First-principles data

r2SCAN predicts that rhombohedral In4CdSb4Se in No. 160 has a density of 5.54 g/cc, an energy above the convex hull of competing phases of 19 meV/atom and an atomization energy per atom of 2.66 eV per atom.
r2SCAN predicts that cubic WYSrNaO6 in No. 216 has a density of 5.70 g/cc, an energy above the convex hull of competing phases of 71 meV/atom and an atomization energy per atom of 6.10 eV per atom.
r2SCAN gives orthorhombic AlBaF5 in No. 19 a density of 4.59 g/cc, an energy above the convex hull of competing phases of -6 meV/atom and an atomization energy per atom of 5.49 eV per atom. Experimentally, AlBaF5 (P212121) has a density of 4.53 g/cm³ (α, orthorhombic, powder).
r²SCAN+rVV10 predicts that triclinic SnCdGeAsP in No. 1 has a density of 5.72 g/cc, an energy above the convex hull of competing phases of 82 meV/atom, an atomization energy per atom of 3.15 eV per atom and an electronic DOS g(E_F) of 0.04 per eV per atom.